Task: estimate the DFT-HSE06 result for a complex of substitutional chlorine on the oxygen site and substitutional nitrogen on the oxygen site (ClO–NO) in monoclinic zirconia (charge +3, spin 1/2, on the O site with 3 Zr at a mean 2.09 Å and the O site with 3 Zr at a mean 2.09 Å, about C1 symmetry, nucleus: Cl with 4 Zr at 2.45 to 2.97 Å and 3 O at 2.62 to 2.80 Å, part of the defect, 2.99 Å from the atom with the most spin) (remark: the isotropic part lacks core polarization; in a test radical the isotropic part was over 25% off the all-electron value).
Answer: ³⁵Cl isotropic hyperfine coupling constant 4.07 MHz and anisotropic ³⁵Cl hyperfine parameter b (A∥ = a + 2b) 1.26 MHz